Calculated properties

Crystal	Functional	Remark	n(1550 nm)
amorphous Ge33S37Se30	r²SCAN with HSE06's shift	a learned potential made the glass	2.255